Simulation summary

At the r2SCAN level, LaNb2Ge2 (space group I4/mmm) shows an average Bader charge of La of 1.49 e, an average Bader charge of Nb of 0.54 e and an average Bader charge of Ge of -1.29 e.